## O-site vacancy near the SiO$_2$ (nitrided)/SiC (4H, polar faces) interface, 2.1 Å into the amorphous SiO2 from interface 1, the Si face, (0001), of 4H-SiC against nitrided SiO2, total charge 0, reaction: Si-Si + H2O → Si-OH + H-Si
RPBE + transition-state theory with a kT/h prefactor results
remark: one path at one site in one model; not checked against measurements
log10(k$_{forward}$ [s⁻¹]), ZPE included, at 125 °C: 4.1
log10(k$_{forward}$ [s⁻¹]), ZPE included, at 400 °C: 7.9
log10 of the ZPE-corrected reverse rate constant in s⁻¹ at 125 °C: -15.6
log10 of the ZPE-corrected reverse rate constant in s⁻¹ at 400 °C: -3.7

## host O atom near the interface of SiO$_2$ on Si(110), 0.7 Å into the amorphous SiO2 from interface 1, total charge +1, reaction: H in a bond of the channel → H on the interface's O
HSE06 + transition-state theory with a kT/h prefactor results
remark: one path at one site in one model; the reactants have a lower arrangement; not checked against measurements
log10(k$_{forward}$ [s⁻¹]), ZPE included, at 125 °C: -3.3
log10(k$_{forward}$ [s⁻¹]), ZPE included, at 400 °C: 3.6

## a Ge dangling bond (backed by two Si and one Ge) near the interface of SiO2 on relaxed Si0.5Ge0.5(001), 1.4 Å into the Si0.5Ge0.5 from interface 1, total charge 0, reaction: Ge-H + H2O → Ge-OH + H2
RPBE + transition-state theory with a kT/h prefactor results
remark: one path at one site in one model; not checked against measurements
log10(k$_{forward}$ [s⁻¹]), ZPE included, at 125 °C: -1.2
log10(k$_{forward}$ [s⁻¹]), ZPE included, at 400 °C: 4.8
log10 of the ZPE-corrected reverse rate constant in s⁻¹ at 125 °C: 2.0
log10 of the ZPE-corrected reverse rate constant in s⁻¹ at 400 °C: 6.7